Ag14AuAl (space group Amm2) by r²SCAN -> Ag 4d electron count per atom (filled states) 9.9, mean energy of the filled silver 4d states measured from the Fermi level -4.85 eV, Au 5d electron count per atom (filled states) 9.8, mean energy of the filled gold 5d states measured from the Fermi level -4.73 eV, Al 3p electron count per atom (filled states) 2.7, mean energy of the filled aluminum 3p states measured from the Fermi level -3.52 eV
orthorhombic MnFe5Ni6 (space group #65) by r²SCAN -> Mn 3d electron count per atom (filled states) 5.7, mean energy of the filled manganese 3d states measured from the Fermi level -2.51 eV, Fe 3d electron count per atom (filled states) 6.7, mean energy of the filled iron 3d states measured from the Fermi level -3.05 eV, Ni 3d electron count per atom (filled states) 8.8, mean energy of the filled nickel 3d states measured from the Fermi level -2.35 eV
orthorhombic Ca2Sc3Ge4 (space group #62) by r²SCAN -> Sc 3d electron count per atom (filled states) 1.8, mean energy of the filled scandium 3d states measured from the Fermi level -1.98 eV, Ge 4s electron count per atom (filled states) 1.5, mean energy of the filled germanium 4s states measured from the Fermi level -8.58 eV, Ge 4p electron count per atom (filled states) 3.5, mean energy of the filled germanium 4p states measured from the Fermi level -2.38 eV
Y3SbO7 (space group P-1) by r²SCAN -> Y 4d electron count per atom (filled states) 1.1, occupied Y 4d band center relative to the valence band maximum -2.22 eV, Sb 5s electron count per atom (filled states) 0.7, occupied Sb 5s band center relative to the valence band maximum -7.70 eV, Sb 5p electron count per atom (filled states) 1.1, occupied Sb 5p band center relative to the valence band maximum -4.37 eV